Computed values

* Ag2CdSnSe4 (I-42m): r2SCAN+rVV10 density of states effective mass for electrons 0.044 m₀, effective DOS Nc (T = 300 K) 2.3e+17 cm⁻³, E_CB2 − E_CB1 2.25 eV, hole mass 0.65 m₀, mh* (DOS) 1.4 m₀, hole effective density of states (Nv) at 300 K 4e+19 cm⁻³